NiBr2, sheet by LDA => conduction band minimum below the vacuum level 5.47 eV
dibismuth triselenide, atomically thin sheet, two layers, parallel, Se over a deeper Se by PBE+D4 => conduction band minimum below the vacuum level 5.09 eV